Calculated properties

vdW-DF3-opt2 gives W3SeS4Te (Cm) (remark: doubtful: it includes the strain energy of another functional's geometry) an energy of mixing from W3S5Te and W3Se5Te in the Cm structure of -2.786 meV/atom. BLYP predicts that AgCa₆RhSr₂ (No. 225) has a density of states within about 0.4 eV of the Fermi level of 0.653 states/eV per atom. DFT-PBEsol predicts that Zn2Sn2PBi2Sb (P1) has a density of 6.513 g/cm³, a mean distance to the nearest neighbour of 2.525 Å, a lattice constant a of 6.192 Å, a lattice constant b of 6.231 Å, a lattice constant c of 7.573 Å and a mean distance from Sb to its 4 nearest neighbours of 2.723 Å. DFT-PBEsol predicts that the Ni₂RhTe₆(11-20) surface (No. 162) (slab thickness = 10.1 Å) has a surface energy of 0.72 J/m². DFT-PBEsol predicts that the Fe₄Ge₂Yb(100) surface (No. 136) (slab thickness = 7.1 Å) has a net magnetic moment of 0.78 μB per atom. MACE-MPA-0 (machine-learned potential) predicts that SSb₂W (No. 12) has a formation energy of -0.18 eV per atom. hybrid DFT (HSE06) gives the BaCuSn(010) surface (No. 12) (slab thickness = 8.7 Å) a computed band gap of 0.00 eV. hybrid DFT (HSE06) predicts that neutral antisite Zn on the Ge sublattice (Zn_{Ge}) in Cu₉GeZn₂ (No. 123) (48-site supercell, all Δμ = 0 relative to the elemental phases) (remark: doubtful: it includes the strain energy of another functional's geometry) has a formation energy of -0.23 eV.